First-principles data

second transition state in the aqueous cleavage of the Si-O bond of Si(NH2)3-OSiH3 (a cluster model of silicon oxynitride) by H2F3⁻, 3 further explicit waters, etchant at 1 mol/L, associative path; at this point: 2 H transfers / ωB97M-V/SMD//B3LYP-D4 / bond order (Wiberg) of the Si–O linkage to the departing fragment 0.65 / partial charge on the central Si from IAO population analysis 1.81 e / q_IAO(leaving O) -1.01 e
the transition state in the aqueous cleavage of the Si-O bond of Si(CH3)(OH)2-OSiH3 (a cluster model of a low-k organosilicate) by water, 1 further explicit water, in pure water, direct path with no adduct; at this point: Si-O forms, Si-O breaks and 2 H transfers / ωB97M-V/SMD//B3LYP-D4 / bond order (Wiberg) of the Si–O linkage to the departing fragment 0.45 / partial charge on the central Si from IAO population analysis 1.78 e / q_IAO(leaving O) -1.00 e / Si-O WBO (bond being formed) 0.58
first intermediate in the aqueous cleavage of the Si-O bond of Si(NH2)(OH)2-OSiH3 (a cluster model of silicon oxynitride) by H3PO4 with H3O⁺, 3 further explicit waters, etchant at 1 mol/L, its parts already together, associative path; at this point: adduct / ωB97M-V/SMD//B3LYP-D4 / bond order (Wiberg) of the Si–O linkage to the departing fragment 0.65 / partial charge on the central Si from IAO population analysis 1.87 e / q_IAO(leaving O) -1.00 e